Calculated properties

Task: estimate the DFT (LDA) result for tetragonal NiCu2 (space group I4/mmm) (+1.6% biaxial strain in the (001) plane) (remark: doubtful).
Answer: density of states within about 0.2 eV of the Fermi level 0.596 states/eV per atom

Q: What does optB88-vdW give for TaVO5 (space group I4mm)?
A: The calculated band gap is 0.16 eV.

Task: estimate the GW (G0W0 from LDA) result for GaAl2P3 (space group P3m1) (-1.5% biaxial strain in the (11-20) plane).
Answer: calculated smallest direct gap 2.917 eV

Task: estimate the CHGNet 0.3.0 (machine-learned potential) result for rocksalt cadmium monosulfide (space group Fm-3m).
Answer: shear modulus (Hill average) 15.89 GPa, Young's modulus (Hill average) 44.52 GPa, elastic constant C11 102.0 GPa, elastic constant C12 61.88 GPa, elastic constant C44 13.57 GPa and Poisson's ratio (Hill average) 0.401
As measured, CdS (P63mc) has a Young's modulus of 45 GPa. As measured, CdS (hexagonal, P63mc) has a shear modulus of 15 GPa (293 K, polycrystal average from single-crystal data) and a Poisson's ratio of 0.38 (polycrystal, 293 K).

Task: estimate the PET-OMat-S (machine-learned potential) result for orthorhombic BiCu2Sn (space group Pmmn).
Answer: energy of formation 0.16 eV per atom

Q: What does DFT-PBE give for Ga2NP (space group P3m1)?
A: The lattice constant a is 3.561 Å, the lattice constant c is 11.73 Å, the density is 4.756 g/cm³ and the mean distance to the nearest neighbour is 2.104 Å.

Task: estimate the LAK result for trigonal NiPbS2 (space group P-3m1) (remark: doubtful: it includes the strain energy of another functional's geometry).
Answer: energy of formation -0.26 eV per atom

Task: estimate the PBE0 result for orthorhombic SrCaTi2O6 (space group Cmcm).
Answer: calculated band gap 4.21 eV